Computed values

polar orthorhombic ZrO2 (space group Pca2_1) with 3.12% of the cations replaced by In and 3.12% by Nb (relaxed lattice parameters and positions (zero stress), one Zr30InNbO64 SQS, no configurational averaging) was studied in r2SCAN+rVV10, where its mean Bader charge on In atoms equals 2.03 e, its mean Bader charge on Zr atoms equals 2.69 e, its mean Bader charge on Nb atoms equals 2.88 e and its mean Bader charge on O atoms equals -1.34 e.